Simulation summary

* dissociation step SiI(a) → I(a) + Si(a) on a C54-type TiSi2(111) slab terminated by Si: harmonic transition-state theory on optB88-vdW//rev-vdW-DF2 (remark: the same calculation in rev-vdW-DF2 missed its lab check on barriers; the surface itself rearranges; the saddle is mainly another motion than the bond's breaking) common logarithm of the rate constant of the back reaction in s⁻¹ per site, at 300 °C and unit coverages 7.1
* α-cristobalite SiO2(101) with 4.9 single silanols per nm², reaction O-AlEt2* + H → O-AlEt(CH2CH2)* + H2 (hydrogen abstraction by a radical; following O-H* + AlEt3 → O-AlEt2* + C2H6; the grafted Al is bonded to one O and one OH of the surface), 1.63 nm² cell: rev-vdW-DF2//r²SCAN+rVV10 (remark: not checked against measurements; no other adsorption site was searched) E(pre-reaction complex) − E(surface) − E(gas-phase reactant) -0.03 eV
* Zr5AlPb3 (space group P63/mcm), at the r2SCAN equilibrium geometry: PBEsol + Boltzmann transport with a constant mean free path (remark: the same calculation in r2SCAN missed its lab check; the mean Hall coefficient's sign depends on the scattering that is assumed; so anisotropic that a polycrystal's value can lie far from the mean) low-field Hall coefficient R0 for H ∥ a at T = 295 K -1.79 ×10⁻¹⁰ m³/C, ordinary Hall resistivity per unit field ρH/B at 295 K for weak B along c (negative for electron-like conduction) 10.6 ×10⁻¹⁰ m³/C, ordinary Hall coefficient R0 in the weak-field limit at 295 K, averaged over directions (negative for electron-like carriers) 2.36 ×10⁻¹⁰ m³/C
* NH3 on fluorinated α-Al2O3(0001) with 15.3 bridging F/nm², non-dissociative adsorption, θ = 0.73 nm⁻²: rev-vdW-DF2//r²SCAN+rVV10 (remark: not checked against measurements) adsorbate binding energy Eb (more negative = stronger binding) -0.15 eV
* hexagonal La2O3 (space group P-3m1), Al on La's site, in its lowest form at each charge: DFT (r2SCAN) (remark: the supercell may bias an open shell's anisotropy; unreliable, as a carrier is only weakly bound; not checked against measurements) lowest eigenvalue of the elastic dipole tensor in charge state -1, with the Fermi level at the VBM (positive for lattice expansion) -7.1 eV, intermediate principal component of the defect elastic dipole in charge state -1, Fermi energy at the valence-band maximum, positive for a defect that expands the host -6.2 eV, elastic dipole tensor, max. principal value (q = -1, EF at VBM, > 0 for expansion) 0.8 eV
* amorphous InGaZnO4 of low density (5.53 g/cm³), O atom (neighbours Ga at 1.84 Å (which has 4 O), Zn at 1.96 Å (4 O), In at 2.16 Å (5 O), Zn at 2.18 Å (5 O)), defect-free, quenched sample 6: HSE06 ΔSCF on r²SCAN geometries (remark: not checked against measurements; a learned potential made the glass) EB(O 1s) − ⟨EB(O 1s, defect-free film)⟩ 0.24 eV
* gaseous InH2, name: indium dihydride: ωB97M-V without VV10//ωB97X-D3(BJ) dipole moment 0.46 D
* aniline adsorbed on hydroxylated monoclinic HfO2(-111), with 2.3 terminal OH and 2.3 bridging OH per nm², non-dissociative adsorption, θ = 0.76 nm⁻²: r²SCAN+rVV10 deformation energy of the surface 0.24 eV, adsorbate preparation energy 0.03 eV, interaction term of the adsorption energy, with adsorbate and surface in their deformed geometries -1.96 eV, nonlocal dispersion contribution to the adsorption energy -0.46 eV
* gas-phase reaction BH2F → BHF + H: a collision-limit estimate on CCSD(T)//PBE0-D3(BJ) with Lindemann falloff (remark: not checked against measurements) log10 of an upper bound on the rate constant in s⁻¹ at 300 °C, in 100 Pa of N2 -28.0
* amorphous Si3N4 with 4.3 NH2 and 4.3 NH per nm², N,N-dimethylaniline adsorbed, 1.16 nm² cell: transition-state theory on ωB97M-V//r²SCAN+rVV10 (remark: not checked against measurements; one patch of a glass that a learned potential made; the reference surface relaxed to a lower form; the slab has a lower form) Arrhenius desorption activation energy of the intact molecule at 250 °C 0.79 eV, base-10 logarithm of the rate constant for desorption of the intact molecule in s⁻¹ at 150 °C 8.1, base-10 logarithm of the rate constant for desorption of the intact molecule in s⁻¹ at 250 °C 9.9, base-10 logarithm of the rate constant for desorption of the intact molecule in s⁻¹ at 350 °C 11.1, base-10 logarithm of the rate constant for desorption of the intact molecule in s⁻¹ at 450 °C 11.9
* amorphous oxide with a metal composition of In:Ga:Zn = 3:1:2, O atom (bonded to 1 In, 1 Ga and 2 Zn at 1.85 to 2.43 Å), non-defective cell, melt-quench realization 3: DFT (r2SCAN) (remark: such values missed their lab check; a learned potential made the glass) ¹⁷O C_Q -3.79 MHz, asymmetry ηQ of the quadrupole coupling tensor 0.62
* titanium trialuminide (Al3Ti) (space group I4/mmm), Co_Ti center, Al3Ti-type structure: DFT (r2SCAN) (remark: it's magnetic in only some functionals) relaxation volume V_rel calculated with a supercell of 256 lattice sites -7.5 Å³, separation between the defect atom and its nearest Al neighbour 2.63 angstrom, Bader charge on the Co point-defect atom -1.00 e, μ_Co of the defect atom (local, > 0 if aligned with the cell moment) 1.27 Bohr magnetons
* one Pt atom on free-standing monolayer h-BN with a single B vacancy, at 4% biaxial tension: rev-vdW-DF2 on r²SCAN+rVV10 geometries (remark: the same calculation in r2SCAN+rVV10 missed its lab check) adsorption energy at the most stable site, relative to the isolated atom (positive = bound) 7.53 eV, energy at the top of the pass-through barrier, relative to the atom far from the sheet -6.75 eV, energy at the global minimum site vs. adatom on the pristine sheet -5.47 eV, energy at the through-sheet saddle point with respect to an adatom on the defect-free sheet -4.69 eV
* loss of one H atom from adsorbed CH2OH to the surface, forming CHOH* and H*, on Al-terminated RuAl(100): rev-vdW-DF2 stretched C-H bond length in the TS geometry (bond breaking) 1.78 angstrom, ν‡ (magnitude of the imaginary frequency, fixed slab) 618 1/cm, net adsorbate charge at the transition state from Bader analysis -1.33 e, ZPE correction to the forward barrier -0.22 eV
* bare AlN(10-10) surface, N atom (bonded to 2 H and C, and to Al of the surface; donating an H bond to N) of intact adsorbed aniline, adsorbed at a surface density of 1.08 × 10¹⁴ per cm²: HSE06 ΔSCF on r²SCAN+rVV10 geometries (remark: its lab check passed, but had no case like this) binding energy Eb of the nitrogen 1s level with respect to the vacuum level of the surface without adsorbates (calibrated to one measured line) 405.83 eV, nitrogen 1s core-electron binding energy shift (ΔCEBE) from the same level in the substrate 4.71 eV
* free pair of neutral silicon and rubidium atoms, lowest-energy state found, classical scattering from the repulsive branch, as a function of c.m. collision energy: scalar-relativistic r²SCAN (remark: not checked against measurements) elastic momentum-transfer cross section Qm at 100 eV 3.99 Å², elastic momentum-transfer cross section Qm at 300 eV 2.22 Å², elastic momentum-transfer cross section Qm at 1000 eV 1.05 Å², elastic momentum-transfer cross section Qm at 3000 eV 0.489 Å²
* the reaction SiH2Cl2* → SiH2Cl* + Cl* on Ru(0001): rev-vdW-DF2 (remark: this method missed its lab check; it probably has a faster way to split; no saddle was found on the path; a reactant or product has no intact minimum) apparent activation energy along the proposed path, relative to the reactant in the gas phase -0.37 eV
* zirconium disilicide (ZrSi2) (space group Cmcm), (110)-oriented surface, outer planes as cut: Si/Si/Si/Zr at depths of 0.0/0.4/1.1/1.6 Å, axes: 3.7 × 14.8 × 3.7 Å: RPBE//rev-vdW-DF2 (remark: not checked against measurements) work function φ 4.83 eV [observed: ZrSi2 (Cmcm): work function = 3.9 eV (approximate mid-value of reported values)]
* LaPd (space group Cmcm): RPBE (remark: not checked against measurements) ρ₀λ product along a (constant mean free path approximation) 13.8 ×10⁻¹⁶ Ω m², product of bulk resistivity and electron mean free path for current along b, with constant mean free path 17.8 ×10⁻¹⁶ Ω m², resistivity–mean free path product for transport along c, constant-λ approximation 9.68 ×10⁻¹⁶ Ω m², orientation-averaged ρ₀λ figure of merit in the constant-mean-free-path approximation 12.9 ×10⁻¹⁶ Ω m²
* non-crystalline In-Ga oxide of metal composition In:Ga = 1:1, O atom (bonded to 1 In and 2 Ga; 3.99 Å from the defect) at an O vacancy (charge 0; the missing O was bonded to 3 In; nearest metals In at 1.8 Å, In at 2.0 Å, In at 2.0 Å, Ga at 3.2 Å and In at 3.6 Å): HSE06 on r²SCAN geometries (remark: such values missed their lab check; a learned potential made the glass) ¹⁷O C_Q 6.33 MHz
* atomic Co adsorbed on Co/Si-terminated CoSi2(110): rev-vdW-DF2 shortest Co–Si bond length between adsorbate and surface 2.33 angstrom, shortest Co(adsorbate)–Co(surface) bond length 2.61 angstrom
* unmodified molybdenum (110), ordered monolayer of the thiol C12H23F3S (R-SH → RS* + ½ H2, R = 12,12,12-trifluorododecyl): r²SCAN+rVV10 on rev-vdW-DF2 geometries (remark: not checked against measurements; a small difference, which magnifies errors) differential reaction energy per molecule from 3.58 to 4.09 molecules/nm² (negative = favorable) -3.6 eV, differential reaction energy per molecule from 4.09 to 4.77 molecules/nm² (negative = favorable) -3.7 eV
* bare TiN(100) surface, tetrakis(dimethylamido)hafnium adsorbed on a full inhibitor layer of butanethiol (bound by BuSH → C4H9S* + ½ H2; 5.6 per nm²), less one molecule per cell,, 1.78 nm² supercell: rev-vdW-DF2//r²SCAN+rVV10 (remark: not checked against measurements; its electronic state is in doubt; the reference layer relaxed to a lower form) adsorption energy for molecular (undissociated) adsorption, negative if favorable -0.54 eV
* amorphous In-Ga oxide (In:Ga = 3:1), O atom (bonded to 3 In at 2.06 to 2.11 Å) (the lower in coupling of 2 such), defect-free, quenched sample 2: LAK on r²SCAN geometries (remark: such values missed their lab check; a learned potential made the glass) ¹⁷O C_Q 4.64 MHz